{"compound": "Pm-3m HfRu(110) on P4/mbm V3B2(201)", "method": "r2SCAN+rVV10", "separation work [J m-2]": 4.78, "minimum atom–atom distance between film and substrate [Å]": 2.27, "work function difference (HfRu minus V₃B₂) [eV]": -0.244}
{"compound": "RuO₂ (100) (P4₂/mnm) grown on BaF₂ (110) (Fm3̄m)", "method": "r2SCAN+rVV10", "remark": "this method failed a lab check: work of separation", "separation work [J m-2]": 0.598}
{"compound": "BiGaO₃ (001) (Pcca) grown on Ta₃N₅ (110) (Cmcm)", "method": "r2SCAN+rVV10", "separation work [J m-2]": 1.57, "minimum atom–atom distance between film and substrate [Å]": 1.94, "interface dipole [eV]": 0.187}
{"compound": "TaBO₄ (100) (I4₁/amd) grown on ZnSnP₂ (101) (I4̄2d)", "method": "r2SCAN+rVV10", "separation work [J m-2]": 1.05, "minimum atom–atom distance between film and substrate [Å]": 2.01, "interface dipole [eV]": 0.426}
{"compound": "ScNbO₄ (010) (P2/c) grown on Ge₄As₂Te₇ (0001) (R3̄m)", "method": "r2SCAN+rVV10", "separation work [J m-2]": 0.340, "minimum atom–atom distance between film and substrate [Å]": 3.11, "interface dipole [eV]": 0.352}
{"compound": "PbO (001)/Au (111) interface", "method": "r2SCAN+rVV10", "remark": "this method failed a lab check: a work of adhesion's change between two substrates", "ideal work of separation (W_sep) [J m-2]": 0.660, "metal–substrate work of adhesion Wa (not exceeding 2σ_metal) [J m-2]": 0.661, "θc [deg]": 117}
{"compound": "W (100) (Pm3̄n) grown on MgTe₂ (100) (Pa3̄)", "method": "r2SCAN+rVV10", "remark": "this method failed a lab check: work of separation", "separation work [J m-2]": 2.41}
{"compound": "HfZrO₄ (001) (P2₁) [ferroelectric hafnia (100)] grown on PtS (101) (P4₂/mmc)", "method": "r2SCAN+rVV10", "separation work [J m-2]": 1.35, "minimum atom–atom distance between film and substrate [Å]": 2.13, "interface dipole [eV]": 0.288}
{"compound": "F-43m GaP(110) on R-3m GeSb2Te4(0001)", "method": "r2SCAN+rVV10", "separation work [J m-2]": 0.298, "minimum atom–atom distance between film and substrate [Å]": 3.38, "interface dipole [eV]": 0.301}
{"compound": "AgAlS₂ (101) (I4̄2d) grown on InP (110) (F4̄3m)", "method": "r2SCAN+rVV10", "separation work [J m-2]": 0.941, "minimum atom–atom distance between film and substrate [Å]": 2.36, "interface dipole [eV]": 0.417}
{"compound": "Fm-3m Co2MnSi(111) on Fm-3m Co(111)", "method": "r2SCAN+rVV10", "separation work [J m-2]": 4.52, "minimum atom–atom distance between film and substrate [Å]": 2.20, "work function difference (Co₂MnSi minus Co) [eV]": -1.58}
{"compound": "Ba₂SnO₄ (001) (I4/mmm) grown on BaZrO₃ (100) (Pm3̄m)", "method": "r2SCAN+rVV10", "separation work [J m-2]": 2.67, "minimum atom–atom distance between film and substrate [Å]": 2.09, "interface dipole [eV]": -1.56}
{"compound": "InS (100) (Pnnm) grown on YScO₃ (100) (Pnma)", "method": "r2SCAN+rVV10", "separation work [J m-2]": 0.592, "minimum atom–atom distance between film and substrate [Å]": 2.22, "interface dipole [eV]": 1.22}
{"compound": "Ta₂B (101) (I4/mcm) grown on TiO₂ (100) (P4₂/mnm)", "method": "r2SCAN+rVV10", "remark": "this method failed a lab check: work of separation", "separation work [J m-2]": 2.43}
{"compound": "TaSb₂ (001) (C2/m) grown on GaN (110) (F4̄3m)", "method": "r2SCAN+rVV10", "remark": "this method failed a lab check: work of separation", "separation work [J m-2]": 2.45}
{"compound": "WSi₂ (101) (I4/mmm) grown on PtCoO₂ (011̄2) (R3̄m)", "method": "r2SCAN+rVV10", "separation work [J m-2]": 2.39, "minimum atom–atom distance between film and substrate [Å]": 1.71, "work function difference (WSi₂ minus PtCoO₂) [eV]": 0.0645}